formula; space group; case; theory; result
AlZnHf4N2; P-6m2; neutral nitrogen vacancy, relative to the pure elements, supercell of 32 atoms; PET-OMat-S (machine-learned potential); formation enthalpy 4.09 eV
SnAu4Mg3; Im-3m; gallium dopant on a tin site, 1 in every 4 substituted; DFT-PBEsol; substitution energy -0.41 eV
calcium fluoride hydride; Pmc2_1; -; DFT-PBEsol; enthalpy of formation -2.25 eV per atom
Ba7Al13; P-3m1; Sr substituting for Ba (site 2 of 4), 1 in 14; DFT-r2SCAN; substitution energy -0.07 eV